Calculated properties

According to DD-PBE0 on HSE06 geometries, the Si–F complex ($\mathrm{Si_{Ge}}$–$\mathrm{F_{O}}$) in quartz-type GeO$_{2}$ (charge 0, spin 1/2, about C1 symmetry, nucleus: Ge with 3 O at 1.77 to 1.78 Å, with the most spin) (remark: this charge is never the stable one; the isotropic part lacks core polarization) has a ⁷³Ge isotropic HF parameter a of -789 MHz and a ⁷³Ge anisotropic hf coupling A$_{aniso}$ (A∥ = A$_{iso}$ + 2A_aniso) of -20.9 MHz.
At the hybrid DFT (HSE06) level, the F–vacancy complex ($\mathrm{F_{i}}$–$\mathrm{V_{Ge}}$) in Ge (at the measured lattice, charge 0, spin 1/2, about Cs symmetry, nucleus: Ge with 4 Ge at 2.45 Å, 4.0 Å from the atom with the most spin) (remark: sensitive to the k-mesh; rough, as it's sensitive to the k-mesh; the isotropic part lacks core polarization) shows a ⁷³Ge isotropic HF parameter a of -19.1 MHz and a ⁷³Ge anisotropic hf coupling A$_{aniso}$ (A∥ = A$_{iso}$ + 2A_aniso) of -2.34 MHz.
According to hybrid DFT (HSE06), the O–P complex ($\mathrm{O_{i}}$–$\mathrm{P_{Ge}}$) in zinc blende Si$_{0.5}$Ge$_{0.5}$ (an ordered alloy, charge 0, spin 1/2, about Cs symmetry, nucleus: Ge with 4 Si at 2.40 to 2.41 Å, 7.86 Å from the atom with the most spin, mean of 4 alike) (remark: this charge is never the stable one; probably depends on the cell's size; sensitive to the k-mesh; rough, as it's sensitive to the k-mesh; the isotropic part lacks core polarization) has a ⁷³Ge isotropic HF parameter a of -12.4 MHz and a ⁷³Ge anisotropic hf coupling A$_{aniso}$ (A∥ = A$_{iso}$ + 2A_aniso) of -0.23 MHz.
According to DD-PBE0 on HSE06 geometries, the Ge–Al complex ($\mathrm{Ge_{Zr}}$–$\mathrm{Al_{Zr}}$) in monoclinic ZrO$_{2}$ (charge 0, spin 1/2, about C1 symmetry, nucleus: Ge with 4 O at 1.80 to 1.83 Å, part of the defect, 2.7 Å from the atom with the most spin) (remark: a lower, rearranged state exists; the isotropic part lacks core polarization) has a ⁷³Ge isotropic HF parameter a of 3.56 MHz and a ⁷³Ge anisotropic hf coupling A$_{aniso}$ (A∥ = A$_{iso}$ + 2A_aniso) of 0.15 MHz.